{"compound": "amorphous In-Ga-Zn oxide (In:Ga:Zn = 1:4:1)", "system": "O atom (bonded to 1 In, 1 Ga and 1 Zn; 3.42 Å from the defect) at an O vacancy (charge +2; the missing O was bonded to 1 In and 2 Ga; nearest metals Ga at 2.1 Å, In at 2.1 Å, Ga at 2.6 Å, Ga at 3.0 Å and In at 3.5 Å)", "method": "DFT-r2SCAN", "remark": "not checked against measurements; a learned potential made the glass; without the cell's charged background, about 0.2 eV higher per unit of positive charge; with the core hole its sign may differ", "initial-state chemical shift of the O 1s binding energy from its mean in the defect-free film [eV]": -0.19, "change in the atom's initial-state O 1s binding energy on introducing the defect [eV]": 0.41}
{"compound": "amorphous In-Zn mixed oxide with a molar In-to-Zn ratio of 1:3", "system": "O atom (bonded to 1 In and 3 Zn; 3.11 Å from the defect) at interstitial H (charge -1; as H on metal; nearest metals In at 1.8 Å, Zn at 2.5 Å, Zn at 2.6 Å, Zn at 2.7 Å and Zn at 3.2 Å)", "method": "DFT-r2SCAN", "remark": "not checked against measurements; a learned potential made the glass; usually not the lowest form at this charge; without the cell's charged background, about 0.2 eV higher per unit of positive charge; with the core hole its sign may differ", "initial-state chemical shift of the O 1s binding energy from its mean in the defect-free film [eV]": 0.12, "change in the atom's initial-state O 1s binding energy on introducing the defect [eV]": -0.09}
{"compound": "amorphous In-Ga-Zn oxide (In:Ga:Zn = 4:1:1)", "system": "O atom (bonded to 3 In and 1 Zn; 2.79 Å from the defect) at an O vacancy holding one H (charge -1; as H on metal; the missing O was bonded to 3 In; nearest metals In at 1.4 Å, In at 2.2 Å, In at 2.6 Å, In at 3.6 Å and Ga at 3.8 Å)", "method": "DFT-r2SCAN", "remark": "not checked against measurements; a learned potential made the glass; metals trap two of the electrons, and in HSE06 such forms are almost never as stable as charge +1; includes a lasting rearrangement of the glass; without the cell's charged background, about 0.2 eV higher per unit of positive charge; with the core hole its sign may differ", "initial-state chemical shift of the O 1s binding energy from its mean in the defect-free film [eV]": -0.40, "change in the atom's initial-state O 1s binding energy on introducing the defect [eV]": 0.07}
{"compound": "amorphous In-Ga-Zn oxide (In:Ga:Zn = 3:2:1)", "system": "O atom (bonded to 3 In and 1 Ga; to 3 In without the defect; 3.51 Å from the defect) at an O vacancy (charge 0; the missing O was bonded to 1 In, 1 Ga and 2 Zn; nearest metals Ga at 1.7 Å, Zn at 2.0 Å, In at 2.4 Å, Zn at 2.5 Å and Ga at 3.2 Å)", "method": "DFT-r2SCAN", "remark": "not checked against measurements; a learned potential made the glass; with the core hole its sign may differ", "initial-state chemical shift of the O 1s binding energy from its mean in the defect-free film [eV]": 0.60, "change in the atom's initial-state O 1s binding energy on introducing the defect [eV]": 0.66}
{"compound": "amorphous In-Zn oxide (In:Zn = 2:1)", "system": "O atom (bonded to 2 In and 2 Zn; 2.92 Å from the defect) at an O vacancy (charge +2; the missing O was bonded to 4 In; nearest metals In at 2.4 Å, In at 2.4 Å, In at 2.7 Å, In at 2.9 Å and Zn at 3.6 Å)", "method": "DFT-r2SCAN", "remark": "not checked against measurements; a learned potential made the glass; without the cell's charged background, about 0.2 eV higher per unit of positive charge; with the core hole its sign may differ", "initial-state chemical shift of the O 1s binding energy from its mean in the defect-free film [eV]": -0.05, "change in the atom's initial-state O 1s binding energy on introducing the defect [eV]": 0.16}
{"compound": "amorphous Ga-Zn mixed oxide with a molar Ga-to-Zn ratio of 1:2", "system": "O atom (bonded to 2 Ga and 1 Zn; 2.52 Å from the defect) at an O vacancy (charge +2; the missing O was bonded to 1 Ga and 2 Zn; nearest metals Zn at 2.1 Å, Zn at 2.1 Å, Ga at 2.5 Å, Zn at 2.9 Å and Zn at 3.3 Å)", "method": "DFT-r2SCAN", "remark": "not checked against measurements; a learned potential made the glass; includes a lasting rearrangement of the glass; without the cell's charged background, about 0.2 eV higher per unit of positive charge; with the core hole its sign may differ", "initial-state chemical shift of the O 1s binding energy from its mean in the defect-free film [eV]": 0.62, "change in the atom's initial-state O 1s binding energy on introducing the defect [eV]": 0.82}
{"compound": "amorphous oxide with a metal composition of In:Ga:Zn = 2:1:3", "system": "O atom (bonded to 1 In, 1 Ga and 2 Zn; 2.71 Å from the defect) at an O vacancy holding two H (charge +2; as one H on metal and a hydroxyl; the missing O was bonded to 3 In and 1 Zn; nearest metals In at 2.0 Å, Zn at 2.3 Å, In at 2.4 Å, In at 2.8 Å and Zn at 2.8 Å)", "method": "DFT-r2SCAN", "remark": "not checked against measurements; a learned potential made the glass; without the cell's charged background, about 0.2 eV higher per unit of positive charge; with the core hole its sign may differ", "initial-state chemical shift of the O 1s binding energy from its mean in the defect-free film [eV]": 0.69, "change in the atom's initial-state O 1s binding energy on introducing the defect [eV]": 0.25}
{"compound": "amorphous In-Ga-Zn oxide (In:Ga:Zn = 2:3:1)", "system": "O atom (bonded to 1 In and 2 Ga; 2.54 Å from the defect) at interstitial H (charge -1; as a hydroxyl; nearest metals Ga at 2.5 Å, In at 2.7 Å, Ga at 2.9 Å, In at 2.9 Å and Ga at 3.1 Å)", "method": "DFT-r2SCAN", "remark": "not checked against measurements; a learned potential made the glass; metals trap two of the electrons, and in HSE06 such forms are almost never as stable as charge +1; without the cell's charged background, about 0.2 eV higher per unit of positive charge; with the core hole its sign may differ", "initial-state chemical shift of the O 1s binding energy from its mean in the defect-free film [eV]": -0.27, "change in the atom's initial-state O 1s binding energy on introducing the defect [eV]": 0.11}
{"compound": "amorphous In-Ga-Zn oxide (In:Ga:Zn = 1:1:2)", "system": "O atom (bonded to 3 In; 3.25 Å from the defect) at interstitial H (charge +1; as a hydroxyl; nearest metals Zn at 2.4 Å, Zn at 2.4 Å, Zn at 2.5 Å, In at 2.7 Å and Zn at 2.8 Å)", "method": "DFT-r2SCAN", "remark": "not checked against measurements; a learned potential made the glass; includes a lasting rearrangement of the glass; without the cell's charged background, about 0.2 eV higher per unit of positive charge; with the core hole its sign may differ", "initial-state chemical shift of the O 1s binding energy from its mean in the defect-free film [eV]": -0.52, "change in the atom's initial-state O 1s binding energy on introducing the defect [eV]": 0.02}
{"compound": "amorphous Ga-Zn mixed oxide with a molar Ga-to-Zn ratio of 5:1", "system": "O atom (bonded to 3 Ga; 1.91 Å from the defect) at an O vacancy (charge 0; the missing O was bonded to 3 Ga; nearest metals Ga at 1.2 Å, Ga at 1.7 Å, Ga at 2.6 Å, Ga at 3.1 Å and Ga at 3.1 Å)", "method": "DFT-r2SCAN", "remark": "not checked against measurements; a learned potential made the glass; includes a lasting rearrangement of the glass; with the core hole its sign may differ", "initial-state chemical shift of the O 1s binding energy from its mean in the defect-free film [eV]": 0.08, "change in the atom's initial-state O 1s binding energy on introducing the defect [eV]": 0.33}
{"compound": "amorphous InGaZnO4 (cooled at 3 K/ps)", "system": "O atom (neighbours Ga at 1.81 Å (which has 5 O), Ga at 1.83 Å (3 O), In at 2.17 Å (5 O); 3.46 Å from the defect) at an O vacancy holding one H (charge -1; as H on metal; the missing O was bonded to 3 Ga; nearest metals Ga at 1.7 Å, Ga at 2.0 Å, Ga at 2.2 Å, Ga at 3.0 Å and Zn at 3.3 Å)", "method": "DFT-r2SCAN", "remark": "not checked against measurements; a learned potential made the glass; metals trap two of the electrons, and in HSE06 such forms are almost never as stable as charge +1; without the cell's charged background, about 0.2 eV higher per unit of positive charge; with the core hole its sign may differ", "initial-state chemical shift of the O 1s binding energy from its mean in the defect-free film [eV]": -0.31, "change in the atom's initial-state O 1s binding energy on introducing the defect [eV]": -0.52}
{"compound": "amorphous In-Zn mixed oxide with a molar In-to-Zn ratio of 1:1", "system": "O atom (bonded to 3 In and 1 Zn; 2.71 Å from the defect) at an O vacancy holding two H (charge +2; as one H on metal and a hydroxyl; the missing O was bonded to 2 In and 2 Zn; nearest metals Zn at 1.9 Å, In at 2.1 Å, Zn at 2.6 Å, In at 3.0 Å and In at 3.6 Å)", "method": "DFT-r2SCAN", "remark": "not checked against measurements; a learned potential made the glass; without the cell's charged background, about 0.2 eV higher per unit of positive charge; with the core hole its sign may differ", "initial-state chemical shift of the O 1s binding energy from its mean in the defect-free film [eV]": 0.37, "change in the atom's initial-state O 1s binding energy on introducing the defect [eV]": 0.18}
{"compound": "amorphous Ga-Zn mixed oxide with a molar Ga-to-Zn ratio of 1:5", "system": "O atom (bonded to 4 Zn; 3.74 Å from the defect) at an O vacancy (charge +2; the missing O was bonded to 4 Zn; nearest metals Zn at 1.6 Å, Zn at 1.9 Å, Zn at 2.2 Å, Zn at 2.5 Å and Zn at 3.1 Å)", "method": "DFT-r2SCAN", "remark": "not checked against measurements; a learned potential made the glass; includes a lasting rearrangement of the glass; without the cell's charged background, about 0.2 eV higher per unit of positive charge; with the core hole its sign may differ", "initial-state chemical shift of the O 1s binding energy from its mean in the defect-free film [eV]": -0.22, "change in the atom's initial-state O 1s binding energy on introducing the defect [eV]": -0.29}
{"compound": "amorphous In-Ga mixed oxide with a molar In-to-Ga ratio of 1:2", "system": "O atom (bonded to 2 In and 2 Ga; 2.83 Å from the defect) at interstitial H (charge +1; as a hydroxyl; nearest metals In at 2.5 Å, In at 2.5 Å, In at 2.7 Å, Ga at 2.7 Å and Ga at 2.7 Å)", "method": "DFT-r2SCAN", "remark": "not checked against measurements; a learned potential made the glass; without the cell's charged background, about 0.2 eV higher per unit of positive charge; with the core hole its sign may differ", "initial-state chemical shift of the O 1s binding energy from its mean in the defect-free film [eV]": -0.26, "change in the atom's initial-state O 1s binding energy on introducing the defect [eV]": 0.05}
{"compound": "amorphous Ga-Zn mixed oxide with a molar Ga-to-Zn ratio of 2:1", "system": "O atom (bonded to 3 Ga; 3.70 Å from the defect) at an O vacancy holding one H (charge -1; as H on metal; the missing O was bonded to 2 Ga and 1 Zn; nearest metals Ga at 1.6 Å, Zn at 1.8 Å, Ga at 3.1 Å, Zn at 3.4 Å and Ga at 3.5 Å)", "method": "DFT-r2SCAN", "remark": "not checked against measurements; a learned potential made the glass; metals trap two of the electrons; without the cell's charged background, about 0.2 eV higher per unit of positive charge; with the core hole its sign may differ", "initial-state chemical shift of the O 1s binding energy from its mean in the defect-free film [eV]": 0.14, "change in the atom's initial-state O 1s binding energy on introducing the defect [eV]": 0.06}
{"compound": "amorphous Ga2O3", "system": "O atom (bonded to 3 Ga; 2.88 Å from the defect) (the higher in shift of 2 such) at an O vacancy holding one H (charge -1; as H on metal; the missing O was bonded to 3 Ga; nearest metals Ga at 1.6 Å, Ga at 1.9 Å, Ga at 2.1 Å, Ga at 3.2 Å and Ga at 3.4 Å)", "method": "DFT-r2SCAN", "remark": "not checked against measurements; a learned potential made the glass; metals trap two of the electrons; without the cell's charged background, about 0.2 eV higher per unit of positive charge; with the core hole its sign may differ", "initial-state chemical shift of the O 1s binding energy from its mean in the defect-free film [eV]": 0.47, "change in the atom's initial-state O 1s binding energy on introducing the defect [eV]": -0.13}